Compound & Space group & Method & Remark & Formation enthalpy [eV atom⁻¹] \\
\hline
Br3I & P-1 & r²SCAN & doubtful: it includes the strain energy of another functional's geometry & -0.25 \\
Ba2In6Cd intermetallic & P-3m1 & WC & - & -0.43 \\